Computed values

DFT (PBEsol) predicts that an Al3 As4 In2 P1(010) slab [Imm2] (6.2 Å thick film) has a surface energy γ of 0.8 J m⁻².
DFT (PBE) gives W substituting for Zr in ZrAl3 [C2/m] (1 in 8) (remark: doubtful: it includes the strain energy of another functional's geometry) a substitutional energy of 2.1 eV.